{"formula": "F-covered bixbyite In2O3(111) with 3.4 F atoms per nm²", "case": "ligand transfer F* + SOCl2 → Cl* + SOFCl, which hands Cl to a top In atom (originally bonded to 3 O and 3 F), lateral cell area of 1.78 nm²", "xc": "rev-vdW-DF2//r²SCAN+rVV10", "remark": "not checked against measurements; the reagent may bind far more strongly at the surface's O", "ΔE_ads before reaction (negative if bound) [eV]": -0.72}
{"formula": "amorphous Ta2O5 with a surface OH density of 4.7 nm⁻²", "case": "surface Ta atom (bonded to 6 O; 3.8 Å below the adsorbate-free surface's top heavy atom) beside intact adsorbed pyridine, 0.79 nm⁻² coverage", "xc": "r²SCAN on r²SCAN+rVV10 geometries", "remark": "one small patch, and a learned potential made the glass; the surface is metastable, as it has a lower form", "ground-state q_Bader(Ta) [e]": 2.92, "Bader charge of Ta with the core hole (hole charge included) [e]": 2.81}
{"formula": "unsupported ultrathin film of rutile-phase SnO2 (P42/mnm) consisting of 6 cation planes parallel to (100)", "case": "p(2×1), 1 × (3 O → 2 N) per face per 30 Å² cell", "xc": "one-shot HSE06 on r²SCAN+rVV10 orbitals and geometries", "remark": "this method missed its lab check; the k-mesh can miss a band edge", "depth of the bulk valence band maximum below the average of the two surface vacuum levels [eV]": 7.81}
{"formula": "a single Zr adatom on bare TiC(100)", "xc": "transition-state theory on RPBE with r²SCAN+rVV10's prefactor", "remark": "the same calculation in r2SCAN+rVV10 missed its lab check on barriers", "hop frequency per pathway in the easiest direction at 25 °C [s⁻¹]": 1900, "hop frequency per pathway in the easiest direction at 100 °C [s⁻¹]": 170000, "hop frequency per pathway in the easiest direction at 250 °C [s⁻¹]": 2.7e+07, "hop frequency per pathway in the easiest direction at 400 °C [s⁻¹]": 4.5e+08}
{"formula": "diamond-cubic germanium", "sg": "Fd-3m", "case": "complex of an In substitutional and an Al substitutional, N↑ − N↓ equivalent to 0 μB at q = 0 and 1 μB at q = -1", "xc": "DD-r²SCAN", "remark": "the pair isn't bound at some charges; such values missed their lab check", "lattice relaxation energy in charge state 0, starting from the relaxed structure of charge state -1 [eV]": 0.02, "electron–phonon coupling strength (Huang–Rhys factor) in charge state 0, from the geometry of charge state -1": 1.4, "energy of the effective phonon mode at charge 0, 1D configuration coordinate for the 0/-1 transition [meV]": 15, "lattice relaxation energy in charge state -1, starting from the relaxed structure of charge state 0 [eV]": 0.09, "electron–phonon coupling strength (Huang–Rhys factor) in charge state -1, from the geometry of charge state 0": 4.4, "energy of the effective phonon mode at charge -1, 1D configuration coordinate for the 0/-1 transition [meV]": 19}
{"formula": "AlN(10-10), with one NH2 on each top Al and one H on each top N", "case": "reaction N-AlCl2* + NH2 → N-AlCl(NH2)* + Cl (ligand's substitution by a radical; following N-H* + AlCl3 → N-AlCl2* + HCl; the grafted Al is bonded to one N and two NH2 of the surface), 0.93 nm² cell", "xc": "HSE06-D3(BJ)//r²SCAN+rVV10", "computed thin-slab Eg including surface states prior to reaction [eV]": 4.76, "position of the slab's highest filled level on the vacuum scale prior to the reaction step [eV]": -6.83, "vacuum-aligned lowest empty level of the slab before the surface reaction [eV]": -2.08, "computed thin-slab band gap with surface states for the activated complex [eV]": 3.06, "computed band gap of the thin slab after the reaction step (surface states included, any gas-phase product removed) [eV]": 4.81, "top of the slab's occupied states referenced to vacuum after the step once any gaseous product has left [eV]": -6.38}
{"formula": "magnesium oxide", "sg": "Fm-3m", "case": "Cu incorporated on the Mg sublattice, charge +1, spin 1, about Oh symmetry, nucleus: Mg with 6 O at 2.07 to 2.21 Å, 4.24 Å from the atom with the most spin, mean of 6 alike", "xc": "HSE06", "remark": "the isotropic part lacks core polarization", "isotropic hyperfine constant a(²⁵Mg) [MHz]": -0.36, "²⁵Mg axial hyperfine parameter b (A∥ = a + 2b) [MHz]": -0.19}
{"formula": "bare Ru(0001)", "case": "band of the antisymmetric N-H stretch of NH2 bonded to two Ru (2 modes per cell) at the reacting site after the step N2H4 → NH2* + NH2* (N2H4 dissociates at its N-N bond), 1.0 nm² cell", "xc": "r²SCAN+rVV10", "remark": "such values missed their lab check in r2SCAN+rVV10; the product may have lower forms", "intensity-weighted average harmonic wavenumber [cm^-1]": 3495, "anharmonic frequency (Morse estimate) [cm^-1]": 3326, "ν̃_harm with H replaced by ²H [cm^-1]": 2576}
{"formula": "monoclinic HfO2", "sg": "P21/c", "case": "Al on Hf's site next to Si on Hf's site, in its lowest form at each charge", "xc": "HSE06", "remark": "not checked against measurements", "variation in defect formation energy with Fermi level at the top of the valence band, charge state -1, isotropic volume change of -1.5% [meV]": -87, "variation in defect formation energy with Fermi level at the top of the valence band, charge state -1, isotropic volume change of +1.5% [meV]": 98, "change in defect formation energy at -2% biaxial strain in the (001) plane for charge state -1, with the Fermi level at the VBM [meV]": -694, "change in defect formation energy at +2% biaxial strain in the (001) plane for charge state -1, with the Fermi level at the VBM [meV]": 427, "change in defect formation energy at -1% strain under uniaxial stress along [100], charge state -1, Fermi level at the VBM [meV]": -75, "change in defect formation energy at +1% strain under uniaxial stress along [100], charge state -1, Fermi level at the VBM [meV]": 80}
{"formula": "adsorbate-free Al(111) surface", "case": "ordered monolayer of the sulfonic acid C10H5F17O3S (R-SO3H → RSO3* + ½ H2, R = 1H,1H,2H,2H-perfluorodecyl), packing density 2.9 molecules/nm², 1 per supercell", "xc": "r²SCAN+rVV10 on rev-vdW-DF2 geometries", "remark": "this kind of calculation missed its lab check; such changes were mostly too negative; a thicker slab binds a little more weakly", "overlayer-induced change in work function ΔW [eV]": 0.00}
{"formula": "bare Co(0001) slab", "case": "surface Co atom (bonded to H and 9 Co; level with the adsorbate-free surface's top heavy atom; one of 2 alike) beside the adsorbed product of the step GeH4 → GeH3* + H*, 1.19 nm⁻² coverage", "xc": "PBEsol ΔSCF on r²SCAN+rVV10 geometries", "remark": "its lab check passed, but had no case like this; the product may have lower forms; about the mean of a spin-split line", "binding energy offset of the cobalt 2p3/2 photoemission peak from the substrate's own peak [eV]": -0.13}
{"formula": "alpha-Al2O3", "sg": "R-3c", "case": "Zn on Al's site next to a vacancy of O, in its lowest form at each charge", "xc": "DD-r²SCAN", "remark": "not checked against measurements", "lowest of the three principal elastic dipole components, charge -1, Fermi level pinned to the VBM (positive = lattice dilation) [eV]": -0.2, "middle eigenvalue of the elastic dipole tensor, charge state -1, EF at the valence band maximum (positive for lattice expansion) [eV]": 4.6, "most positive principal value of the elastic dipole tensor for charge state -1, Fermi level pinned at the VBM (positive for an expansive defect) [eV]": 10.5}
{"formula": "W(CO)6(g) + 18 HCHO(g) → W(s) + 6 C2H6(g) + 12 CO2(g)", "xc": "optB88-vdW//rev-vdW-DF2", "remark": "this method missed its lab check, putting depositions too far uphill", "reaction energy from total electronic energies [eV]": -24.82, "ΔG_rxn (200 °C, each gas at 1 bar) [eV]": -21.09, "ΔG_rxn (300 °C, each gas at 1 bar) [eV]": -20.58, "ΔG_rxn (400 °C, each gas at 1 bar) [eV]": -20.06}
{"formula": "yttrium", "sg": "P6_3/mmc", "case": "mode I cleavage on (0001), cleaved between atomic layers spaced 2.85 Å apart", "xc": "r²SCAN+rVV10 on r²SCAN geometries", "remark": "not checked against measurements", "ideal work of separation to form two surfaces relaxed with (1×1) periodicity [J/m^2]": 2.44, "rigid W_sep (both faces together, unrelaxed) [J/m^2]": 2.45, "ideal cleavage strength (rigid separation, estimated at the opening where the r2SCAN stress peaks) [GPa]": 8.76}
{"formula": "SiH4* dissociation to SiH3* + H* on the (110) face of Si-terminated Mo3Si carrying 3.7 PF3 per nm²", "case": "simulation cell of 1.35 nm² in the surface plane", "xc": "harmonic transition-state theory on optB88-vdW//rev-vdW-DF2", "remark": "the same calculation in rev-vdW-DF2 missed its lab check on clean surfaces' barriers; the layer rearranges into a higher form than its reference, and a lower one may exist", "log10 kf(200 °C) in s⁻¹": 11.6, "log10 kf(300 °C) in s⁻¹": 11.9, "log10 kf(400 °C) in s⁻¹": 12.2, "log10 of the reverse rate coefficient in s⁻¹ per surface site at 300 °C, for unit coverages of the reacting species": 12.4, "common logarithm of the reaction probability per surface collision from the gas phase at 300 °C, layer blocking not included": 0.0}
{"formula": "wurtzite GaN", "sg": "P63mc", "case": "Mn on Ga's site next to interstitial H, net spin 4 μB at charge +1 and 5 μB at charge 0", "xc": "DD-r²SCAN + one-dimensional multiphonon theory with HSE06 coupling", "remark": "from an extrapolated curve; such values missed their lab check badly, and real capture can be far faster", "σp(T = 300 K) for direct multiphonon capture of a hole at a defect of charge 0 [cm²]": 1.2e-15}
{"formula": "the reaction COH* → CO* + H* on Mo/Si-terminated tetragonal MoSi2(110)", "xc": "RPBE//rev-vdW-DF2", "Ea from the adsorbed reactant [eV]": 0.95}
{"formula": "BN in the cubic F-43m structure with 3.12% of the B atoms replaced by C (2.7×10²¹ cm⁻³)", "case": "neutral dopants in a periodic supercell, lattice constants fixed at the undoped r2SCAN values, 3m site symmetry, without SOC", "xc": "HSE06 on r²SCAN geometries", "remark": "not checked against measurements; the valence band edge is ill-defined", "energy of the lowest minority-spin VBM-derived level relative to the undoped VBM [eV]": -0.927, "spectral weight of the lowest VBM-derived level (minority spin) [%]": 10, "doping-induced energy shift of the second-lowest VBM sublevel, minority spin [eV]": -0.070, "spectral weight of the second-lowest VBM-derived level (minority spin) [%]": 65, "shift on doping of the third-lowest level into which the valence band edge splits, minority spin [eV]": 0.549, "spectral weight of the third-lowest split valence-band-edge level in the minority-spin channel [%]": 23}
{"formula": "reaction Si3H8* → SiH3SiH2SiH2* + H* on Si-terminated PtSi(011) (axes b < a < c) precovered with 3.8 CH2CHCH2 per nm²", "case": "simulation cell of 1.58 nm² in the surface plane", "xc": "RPBE//rev-vdW-DF2", "remark": "not checked against measurements", "reaction energy at infinite separation of the adsorbed species [eV]": -0.40}
{"formula": "[Ti(C2O4)(H2O)4]⁺ in aqueous solution", "case": "octahedral, doublet, ligand bound by 2 carboxyl O; ligand, in any protonation state: oxalate", "xc": "ωB97M-V/SMD//B3LYP-D4 with no outer waters", "HOMO eigenvalue [eV]": -8.997, "ε_LUMO (orbital may be diffuse) [eV]": 0.182, "implicit solvation energy [kJ/mol]": -569.3, "dipole moment μ about the centre of mass [D]": 28.52}
{"formula": "In vacancy near the pseudomorphic In0.5Ga0.5As/InP(001) interface", "case": "interface 1, 3.7 Å into InP, 4×P coordination", "xc": "HISS", "remark": "one site in one model; a metastable level in HSE06; the same calculation in HSE06 missed its lab check", "ε(-2/-3) − E_VBM, In0.5Ga0.5As [eV]": 0.75}
{"formula": "c-silicon", "case": "Cl at an interstitial site, charge 0, spin 1/2, about C2 symmetry, nucleus: Si with 4 Si at 2.36 Å, 5.04 Å from the atom with the most spin, mean of 2 alike", "xc": "HSE06", "remark": "the cell is far too small for this state; sensitive to the k-mesh", "local spin population from Voronoi analysis [electrons]": 0.004, "atomic s spin population ρs (PAW sphere) [electrons]": 0.002}
{"formula": "intermediate of the gas-phase oxidative addition Ru(Me-amd)2(CO) + CH4 → RuH(Me-amd)2(CH3)(CO)", "case": "singlet, with both the old and the new bonds; Me-amd: N,N'-dimethylacetamidinate", "xc": "r²SCAN-D4//ωB97X-D3(BJ)", "remark": "not checked against measurements", "H(298 K) − ΣH(free reactants, 298 K) [kJ/mol]": -7.2}
{"formula": "*MoOF4 → *MoOF3 + *F on Mo(110) predosed with oxygen to 10.7 atoms nm⁻²", "case": "simulation cell of 1.12 nm² in the surface plane", "xc": "rev-vdW-DF2", "remark": "the layer has a lower arrangement that the search missed; the layer rearranges into a higher form than its reference, and a lower one may exist", "Mo-F bond length in the transition state (breaking bond) [angstrom]": 2.77, "imaginary frequency of the transition state (magnitude, rigid slab) [cm^-1]": 171, "transition-state net Bader charge of the adsorbate [e]": -1.22, "ZPE correction to Ea,fwd [eV]": -0.03}